Calculated properties

crystal; space group; method; single-crystal elastic constant C46 [GPa]
La3Ni4Al2; C2/m, no. 12; r²SCAN; 2.0